Simulation summary

crystal; case; theory; remark; result
thermally activated ALD of MoSi2 on the silicon-terminated (10-11) plane of its hexagonal form, dosing Mo(C6H6)2 and then SiH3N(CH3)2; doses: 10 Pa for 2 s then 100 Pa for 10 s, with 5 s purges; a mean-field microkinetic model on rev-vdW-DF2 (worse than guessing on published processes); "this model missed its lab check; the model has no sink for the precursor's carbon, so any that stays limits growth; no growth of MoSi2, with solid C favoured; that may be false, as this functional puts deposition too far uphill; the lack of growth may be false, as a ligand can't leave in the model"; "net growth per cycle (GPC) of Mo at 200 °C 0.00 atoms/nm²; net growth per cycle (GPC) of Si at 200 °C 0.00 atoms/nm²"
thermal ALD of Mo on Mo(110) from Mo(CO)6, then CH3CH2I, then H2; doses: 10 Pa for 2 s then 100 Pa for 10 s then 100 Pa for 10 s, with 5 s purges; a mean-field microkinetic model on rev-vdW-DF2 (worse than guessing on published processes); "this model missed its lab check; the model has no sink for the precursor's carbon, so any that stays limits growth; saturation is unsure, as dense layers rebuild the surface; no growth of Mo, with solid MoC favoured; that may be false, as this functional puts deposition too far uphill; not yet steady"; net growth per cycle (GPC) of Mo at 100 °C 0.036 atoms/nm²